First-principles data

1. barium copper germanide BaCuGe3 in No. 107, keeping the BaAuGe3 lattice: MACE-MPA-0 (machine-learned potential) (remark: without LO-TO splitting) top zone-centre optical mode 150 cm⁻¹
2. cadmium germanide Cd2Ge in No. 225: DFT (r2SCAN) crystal density 7.094 g/cm3, mean nearest-neighbour distance 2.828 Å, a-axis length 6.530 Å, mean distance between the cadmium site and the 4 closest atoms 2.828 Å
3. aluminum oxide Al2O3 in No. 160: DFT (r2SCAN) ΔHf -3.27 eV per atom; vs measured: Al2O3 (corundum (α), R-3c): formation enthalpy = -399.09 kcal/mol (298 K)
4. SnGe2STe2 in No. 156, under 1 GPa pressure: DFT (PBEsol) calculated direct gap Eg,dir 0.268 eV